Calculated properties

With MS-B86bl, we obtain for LaYPt₂ (Amm2) (remark: doubtful: it includes the strain energy of another functional's geometry) an E_form of -1.18 eV per atom.